Calculated properties

crystal & system & functional & rise of the WF (at 16.11 fs) [Å] & rise of the WF (at 33.52 fs) [Å] & rise of the WF (at 51.32 fs) [Å] & rise of the WF (at 74.58 fs) [Å] & rise of the WF (at 98.11 fs) [Å] & rise of the WF (at 132.54 fs) [Å] \\
\hline
clean W(110) + 4.7 F/nm² & recoil ejection of WF from the surface, single trajectory, E_recoil = 11.75 eV, whole-group kick of WF (shared ligands counted) outward along the normal, 10 W-W + 1 W-F + 1 F-W anchoring bonds, W depth 1.52 Å below the highest atom, 0.85 nm² cell at 0 K & r2SCAN molecular dynamics & 0.530 & 1.05 & 1.52 & 2.05 & 2.50 & 3.03 \\